crystal, space group, method, result
rhombohedral KGdTeSe, R3m, r2SCAN+rVV10, Bader partial charge averaged over K sites 0.79 e; Bader partial charge averaged over Gd sites 1.82 e; Bader partial charge averaged over Te sites -1.26 e; Bader partial charge averaged over Se sites -1.35 e
monoclinic Cs3GaS3, C2/m, r2SCAN+rVV10, mass density 3.92 g/cm3
monoclinic Sc2Ni2Si, C2/c, r2SCAN meta-GGA, unscreened free-carrier plasma energy ħω_p 2.84 eV; lowest bare plasma energy over all polarisations 2.22 eV; lowest bulk plasmon energy 15.22 eV; negative of the ratio of the real to the imaginary part of the permittivity at 633 nm 0.09; solar absorptance αs (opaque) 43 %; daylight transmittance of a 10 nm film 29 %
tetragonal Rb2PtH4, P42/mnm, r2SCAN meta-GGA, stiffness coefficient c11 27.6 GPa; stiffness coefficient c12 11.6 GPa; stiffness coefficient c13 10.3 GPa; stiffness coefficient c33 22.6 GPa; stiffness coefficient c44 6.2 GPa; stiffness coefficient c66 7.9 GPa
CaPtCuSi2, I-4m2, r2SCAN meta-GGA, wavelength of the dip in R(λ) 440 nm; reflectance at the dip 34 %
hexagonal Sc3CuAl3Ge2, P-62m, r2SCAN meta-GGA, number of electrons in occupied 4s states per Ge atom 1.3; DOS-weighted average of E − EF over occupied Ge 4s states -9.33 eV; number of electrons in occupied 4p states per Ge atom 3.2; DOS-weighted average of E − EF over occupied Ge 4p states -3.34 eV
trigonal V4CP2N, P-3m1, r2SCAN meta-GGA, DOS at EF 0.56 per eV per atom
tetragonal Ra4AmO5, I4, r2SCAN meta-GGA, Bader partial charge averaged over Ra sites 1.47 e; Bader partial charge averaged over Am sites 1.55 e; Bader partial charge averaged over O sites -1.49 e